Crystal; Symmetry; Functional; Calculated min. direct gap [eV]
ordered HfS1.5Se0.5; No. 156; r²SCAN+rVV10; 1.623